NaGeNbO5 (P2_1/c), calculated at 300 K
functional: r²SCAN
κL along a in a single 100 nm grain: 1.8 W/(m K)
intragranular κ_lat along the b axis (grain size 100 nm): 1.9 W/(m K)
intragrain lattice thermal conductivity along c for a grain size of 100 nm: 1.9 W/(m K)

BaAl4O7 (Pmn2_1)
functional: r²SCAN
√⟨u_a²⟩ of O at 298 K: 0.091 Å
root mean square displacement (RMSD) of O along the crystallographic b axis at 298 K: 0.105 Å
rms displacement of O along c at 298 K: 0.098 Å